First-principles data

| Formula | Symmetry | Case | Method | Result |
|---|---|---|---|---|
| Ge5 Sn1 | R32 | - | PBE | mass density 6.416 g/cm³; average nearest-neighbour interatomic distance 2.970 angstrom; a-axis lattice constant 5.305 angstrom; unit-cell edge length c 15.35 angstrom; average Ge-site bond length (12 nearest neighbors) 3.089 angstrom |
| Ca2 Nb1 O6 Ti1 | P4/mmm | - | PBE | mass density 4.240 g/cm³; average nearest-neighbour interatomic distance 2.111 angstrom; a-axis lattice constant 3.958 angstrom; unit-cell edge length c 7.924 angstrom; average Ca-site bond length (12 nearest neighbors) 2.804 angstrom |
| Cd1 O2 Sn1 | P4/nmm | - | PBE+D3(BJ) | mass density 6.745 g/cm³; average nearest-neighbour interatomic distance 2.232 angstrom; a-axis lattice constant 4.043 angstrom; unit-cell edge length c 7.927 angstrom; average Cd-site bond length (4 nearest neighbors) 2.213 angstrom |
| Al2 Mn2 Pb1 Si1 | P4mm | ferromagnetic (100) sheets with alternating magnetization | LDA | mass density 7.154 g/cm³; average nearest-neighbour interatomic distance 2.453 angstrom |